Simulation summary

Compound	Symmetry	System	Method	Result
Ni2TiCa	P4/mmm, no. 123	-	HSE12	density of states N(E) averaged over approximately E_F ± 0.2 eV 0.448 states/eV per atom; average band velocity magnitude at E_F 4.144 10⁵ m/s
CaY3	P4/mmm	-	HSE06 hybrid DFT	density of states N(E) averaged over approximately E_F ± 0.2 eV 1.279 states/eV per atom; average band velocity magnitude at E_F 2.236 10⁵ m/s
WNb2Si6	C222, no. 21	-	HSE06 hybrid DFT	density of states N(E) averaged over approximately E_F ± 0.2 eV 0.205 states/eV per atom
NbPt	Pmma	-	r2SCAN meta-GGA	density of states N(E) averaged over approximately E_F ± 0.2 eV 0.823 states/eV per atom; average band velocity magnitude at E_F 4.228 10⁵ m/s
Ni2NbSi2	I4/mmm, no. 139	-	vdW-DF2	density of states N(E) averaged over approximately E_F ± 0.2 eV 0.602 states/eV per atom
GaMoTi2	P4/mmm, no. 123	using the Ti2MoAl cell parameters	HSE06 hybrid DFT	density of states N(E) averaged over approximately E_F ± 0.2 eV 0.411 states/eV per atom
SnGe	P6_3mc, no. 186	uniaxially strained by +0.5% along [0001]	DFT (PBEsol)	density of states N(E) averaged over approximately E_F ± 0.2 eV 0.042 states/eV per atom; energy relative to the unstrained structure 0.226 meV atom⁻¹; uniaxial stress σ (positive in tension) 0.526 GPa
full-Heusler SnPd2Hf	-	biaxially strained by +1.6% in the (001) plane	DFT-LDA	density of states N(E) averaged over approximately E_F ± 0.2 eV 0.389 states/eV per atom; average band velocity magnitude at E_F 5.159 10⁵ m/s; energy relative to the unstrained structure -1.075 meV atom⁻¹; mean biaxial stress (tension positive) -0.552 GPa
Ru2GeO	R3m	-	r²SCAN-L	density of states N(E) averaged over approximately E_F ± 0.2 eV 0.820 states/eV per atom; average band velocity magnitude at E_F 2.601 10⁵ m/s
Ni2CuAl	I4/mmm	-	DFT-LDA	density of states N(E) averaged over approximately E_F ± 0.2 eV 0.314 states/eV per atom; average band velocity magnitude at E_F 6.941 10⁵ m/s
Cu4PtRuMg2	I4/mmm, no. 139	-	MS-B86bl	density of states N(E) averaged over approximately E_F ± 0.2 eV 0.389 states/eV per atom; spin polarization near the Fermi level -7.26 %; largest local magnetic moment (spin contribution) 0.802 μB
NiPtLa2N	P4/mmm, no. 123	-	MS-B86bl	density of states N(E) averaged over approximately E_F ± 0.2 eV 0.741 states/eV per atom